CuSnF6 (P-1)
functional: HSE06
theoretical band-gap energy: 4.3 eV

ScCuIn(11-20) surface (P63/mmc), 4.5 Å film
functional: HISS
E_vac − E_F: 4.1 eV